DFT results

We ran rev-vdW-DF2 on c-CCCH2CH2CH(O)CCH2CH/Ir(100) (remark: this method missed its lab check) and found that its formation energy relative to H2O(g), CH4(g) and H2(g) is 6.46 eV.